DFT results

According to r2SCAN+rVV10, C11H15ClN2O3S in P-1, No. 2 has an n-type DOS effective mass of 6.4 m_0, a Nc at 300 K of 4.1e+20 per cm³, an energy difference between the first and second conduction bands of 0.15 eV, a hole effective mass mh* of 33 m_0, a valence band DOS mass of 15 m_0 and a NV (300 K) of 1.4e+21 per cm³.

At the DFT (r2SCAN) level, Mg3Cu4Al7 in C2/m, No. 12 shows a product of resistivity and electron mean free path along the least favourable axis of 17.8 ×10⁻¹⁶ Ω m².

At the DFT (r2SCAN) level, Sc2Hf in Cm shows a ⟨V_Bader⟩(Sc) of 18.6 Å3 and a ⟨V_Bader⟩(Hf) of 33.9 Å3.

At the r2SCAN+rVV10 level, In4Sb3As in P-43m shows a N(EF) with SOC of 0.00 per eV per atom.